DFT results

When perovskite BaSnO3 ((001) film at -3% biaxial strain, space group I4/mcm) is calculated with DFT-PBEsol (remark: not checked against measurements), the strain energy relative to the stress-free cell is 111.2 meV per formula unit and the mean in-plane stress (positive if tensile) is -8.9 GPa.
We ran r²SCAN+rVV10 on Ruddlesden-Popper Sr2TiO4 ((001) film at +3% biaxial strain, space group Fmm2) (remark: not checked against measurements; functionals give different space groups) and found that its strain energy relative to the stress-free cell is 132.1 meV per formula unit and its mean in-plane stress (positive if tensile) is 6.4 GPa.
We ran r²SCAN+rVV10 on the 4-formula-unit SrTiO<sub>3</sub> perovskite supercell with 1 La substituted for Sr and 1 Al for Ti (lowest arrangement found, (110) film at -2% biaxial strain, space group Pm) (remark: not checked against measurements; for one orientation of the dopants; its symmetry isn't settled) and found that its strain energy relative to the stress-free cell is 69.2 meV per formula unit and its mean in-plane stress (positive if tensile) is -8.5 GPa.
When TiO<sub>2</sub> in the anatase structure ((001) epitaxial film at a biaxial misfit strain of -0.5%, I41/amd phase) is calculated with DFT (LDA) (remark: not checked against measurements), the strain energy relative to the stress-free cell is 1.5 meV per formula unit and the mean in-plane stress (positive if tensile) is -1.5 GPa.
When TiO<sub>2</sub> in the rutile structure with Al on 1 of the Ti sites and F on 1 of the O sites in 8 formula units (most energetically favorable configuration examined, (001) film with 0% biaxial misfit strain, symmetry Cm) is calculated with DFT-PBEsol (remark: not checked against measurements), the strain energy relative to the stress-free cell is 0.0 meV per formula unit and the mean in-plane stress (positive if tensile) is 0.0 GPa.
We ran DFT (LDA) on the rutile phase of TiO<sub>2</sub> ((111) film at 50% of the full misfit strain on RhO<sub>2</sub>, space group C2/m) (remark: not checked against measurements; its symmetry isn't settled) and found that its strain energy relative to the stress-free cell is 7.8 meV per formula unit, its mean in-plane stress (positive if tensile) is -2.6 GPa, its strain imposed on the film's plane through the basal lattice constant (positive if tensile) is -1.35 % and its strain imposed on the film's plane through lattice constant c (positive if tensile) is 2.43 %.
When oxygen-deficient Al-doped rutile TiO<sub>2</sub> (2 Ti-site Al and 1 O vacancy in 8 f.u.) (lowest arrangement found, (110) film strained 50% of the way to the lattice of IrO2, space group Cm) is calculated with DFT (LDA) (remark: not checked against measurements), the strain energy relative to the stress-free cell is 38.0 meV per formula unit, the mean in-plane stress (positive if tensile) is 6.6 GPa, the strain imposed on the film's plane through the basal lattice constant (positive if tensile) is -0.71 % and the strain imposed on the film's plane through lattice constant c (positive if tensile) is 3.63 %.
We ran DFT-PBEsol on the rutile phase of TiO<sub>2</sub> (coherent (101) epilayer on IrO<sub>2</sub> substrate, SG P21/c) (remark: not checked against measurements) and found that its strain energy relative to the stress-free cell is 10.7 meV per formula unit, its mean in-plane stress (positive if tensile) is -3.5 GPa, its strain imposed on the film's plane through the basal lattice constant (positive if tensile) is -2.63 % and its strain imposed on the film's plane through lattice constant c (positive if tensile) is 7.32 %.
We ran DFT (LDA) on Ruddlesden-Popper Sr3Ti2O7 ((001) film at -1% biaxial strain, space group I4/mmm) (remark: not checked against measurements; its symmetry isn't settled) and found that its strain energy relative to the stress-free cell is 32.2 meV per formula unit and its mean in-plane stress (positive if tensile) is -3.6 GPa.
When SrTiO<sub>3</sub> in its perovskite form ((111)-oriented film under +0.5% biaxial strain, space group Cc) is calculated with DFT (LDA) (remark: not checked against measurements), the strain energy relative to the stress-free cell is 3.2 meV per formula unit and the mean in-plane stress (positive if tensile) is 1.4 GPa.
When Ruddlesden-Popper Ca2ZrO4 ((001) film at 0% biaxial strain, space group Pbca) is calculated with DFT-PBEsol (remark: not checked against measurements), the strain energy relative to the stress-free cell is 10.0 meV per formula unit and the mean in-plane stress (positive if tensile) is 0.0 GPa.
We ran DFT-PBEsol on LaScO<sub>3</sub> in its perovskite form (coherent (001) layer, biaxial misfit strain u<sub>m</sub> = 0%, Pnma phase) (remark: not checked against measurements) and found that its strain energy relative to the stress-free cell is 0.2 meV per formula unit and its mean in-plane stress (positive if tensile) is 0.1 GPa.
When anatase TiO2 with 1 Sn for Ti in 8 formula units ((101) film at -2% biaxial strain, space group Cm) is calculated with r²SCAN+rVV10 (remark: not checked against measurements), the strain energy relative to the stress-free cell is 25.0 meV per formula unit and the mean in-plane stress (positive if tensile) is -5.7 GPa.
We ran DFT (LDA) on perovskite SrTiO<sub>3</sub> with 1 Ti replaced by Zr in a supercell of 4 formula units (P1 film in (001) orientation, strained +2% along both in-plane directions) (remark: not checked against measurements; for one orientation of the dopants) and found that its strain energy relative to the stress-free cell is 50.5 meV per formula unit and its mean in-plane stress (positive if tensile) is 4.9 GPa.
When Ca<sub>2</sub>TiO<sub>4</sub> (Ruddlesden-Popper) ((001) film, ε<sub>biaxial</sub> = -2%, SG Pbca) is calculated with r²SCAN+rVV10 (remark: not checked against measurements), the strain energy relative to the stress-free cell is 23.9 meV per formula unit and the mean in-plane stress (positive if tensile) is -2.1 GPa.
We ran DFT-PBEsol on CaHfO<sub>3</sub> in its perovskite form ((001) epitaxial film at a biaxial misfit strain of +3%, P21/m phase) (remark: not checked against measurements) and found that its strain energy relative to the stress-free cell is 117.7 meV per formula unit and its mean in-plane stress (positive if tensile) is 9.6 GPa.
We ran r²SCAN+rVV10 on TiO<sub>2</sub>:Al,Ta (rutile, 1 Al_Ti + 1 Ta_Ti in 8 f.u.) (most energetically favorable configuration examined, (110) film with -2% biaxial misfit strain, symmetry Cm) (remark: not checked against measurements; for one orientation of the dopants) and found that its strain energy relative to the stress-free cell is 48.0 meV per formula unit and its mean in-plane stress (positive if tensile) is -12.7 GPa.
We ran r²SCAN+rVV10 on rutile TiO2 with 2 Ga for Ti and 1 O vacancy in 8 formula units (lowest arrangement found, (110) film clamped to the lattice of RuO2, space group P1) (remark: not checked against measurements; for one orientation of the dopants) and found that its strain energy relative to the stress-free cell is 61.4 meV per formula unit, its mean in-plane stress (positive if tensile) is 3.1 GPa, its strain imposed on the film's plane through the basal lattice constant (positive if tensile) is -2.50 % and its strain imposed on the film's plane through lattice constant c (positive if tensile) is 4.45 %.
We ran DFT-PBEsol on oxygen-deficient La-doped rutile TiO<sub>2</sub> (2 Ti-site La and 1 O vacancy in 8 f.u.) (lowest-energy arrangement considered, 0% biaxial epitaxial strain, (001) film, SG P1) (remark: not checked against measurements; the rutile cell is partly reconstructed) and found that its strain energy relative to the stress-free cell is 0.0 meV per formula unit and its mean in-plane stress (positive if tensile) is 0.0 GPa.
We ran r²SCAN+rVV10 on oxygen-deficient Al-doped rutile TiO<sub>2</sub> (2 Ti-site Al and 1 O vacancy in 8 f.u.) (most energetically favorable configuration examined, (101) film with 0% biaxial misfit strain, symmetry Cm) (remark: not checked against measurements) and found that its strain energy relative to the stress-free cell is 0.0 meV per formula unit and its mean in-plane stress (positive if tensile) is 0.0 GPa.
When Si-doped rutile TiO<sub>2</sub> (1 Si replacing Ti in 8 formula units) ((001) epitaxial film at a biaxial misfit strain of 0%, C2/m phase) is calculated with r²SCAN+rVV10 (remark: not checked against measurements), the strain energy relative to the stress-free cell is 0.0 meV per formula unit and the mean in-plane stress (positive if tensile) is 0.0 GPa.
We ran r²SCAN+rVV10 on the 4-formula-unit SrTiO<sub>3</sub> perovskite supercell with 1 La substituted for Sr and 1 Al for Ti (most stable configuration found, (111)-oriented film pseudomorphic on SrRuO<sub>3</sub>, P1 symmetry) (remark: not checked against measurements; for one orientation of the dopants) and found that its strain energy relative to the stress-free cell is 18.2 meV per formula unit, its mean in-plane stress (positive if tensile) is 4.3 GPa and its imposed biaxial strain (positive if tensile) is 1.15 %.
We ran DFT (LDA) on rutile TiO2 ((111) film clamped to the lattice of MoO2, space group C2/c) (remark: not checked against measurements) and found that its strain energy relative to the stress-free cell is 83.9 meV per formula unit, its mean in-plane stress (positive if tensile) is 7.7 GPa, its strain imposed on the film's plane through the basal lattice constant (positive if tensile) is 5.77 % and its strain imposed on the film's plane through lattice constant c (positive if tensile) is -5.52 %.
When CaZrO<sub>3</sub> in its perovskite form ((001)-oriented film under +3% biaxial strain, space group Cc) is calculated with DFT-PBEsol (remark: not checked against measurements), the strain energy relative to the stress-free cell is 108.7 meV per formula unit and the mean in-plane stress (positive if tensile) is 5.6 GPa.